a (100)-oriented CdZn2SeTe2 surface (space group I-4m2) (8.6 Å thick) was studied in PBEsol, where its electron affinity (EA) equals 3.87 eV.
A (010)-oriented surface of Ba2SiO4 (barium orthosilicate) (space group P2_1/m) (14.2 Å thick) was studied in HSE12s, where its electron affinity (EA) equals 1.49 eV.
Within LDA+SOC, an isolated sheet of CdPSe2S (space group C2/m) (thickness of 2 layers) is found to have an electron affinity (EA) of 4.64 eV.
Within LDA, a (110)-oriented half-Heusler NaCdAs surface (9.2 Å thick) is found to have an electron affinity (EA) of 3.32 eV.
Within PBEsol, a (100)-oriented LaZnPO surface (space group P4/nmm) (12.0 Å thick) is found to have an electron affinity (EA) of 2.86 eV.
Within HSEsol, a slab cut parallel to the (010) plane of BeZnS2 (~7 Å thick ({110} of the parent cubic lattice), outermost S replaced by Se) is found to have an electron affinity (EA) of 3.00 eV.
Within r2SCAN, a (010)-oriented TlCdBr3 surface (space group Pnma) (4.1 Å thick) is found to have an electron affinity (EA) of 2.85 eV.
Within r2SCAN, a (10-10)-oriented In6N3PAs2 surface (space group P31m) (5.8 Å thick) is found to have an electron affinity (EA) of 4.59 eV.
Within PBEsol, a (010)-oriented In5N2P3 surface (space group Cm) (5.8 Å thick) is found to have an electron affinity (EA) of 4.43 eV.
a (001)-oriented LaBrI2 surface (space group P2_1/m) (7.5 Å thick) was studied in r2SCAN, where its electron affinity (EA) equals 3.89 eV.
Within optB88-vdW, a (001)-oriented BaCdO2 surface (space group Pnma) (17.9 Å thick) is found to have an electron affinity (EA) of 3.84 eV.
Within r2SCAN, bromine incorporated on the iodine sublattice in a sheet of La2GeI2 (1 out of 14) (remark: doubtful: the result may have an error that comes from the set-up or the analysis) is found to have an electron affinity (EA) of 4.39 eV.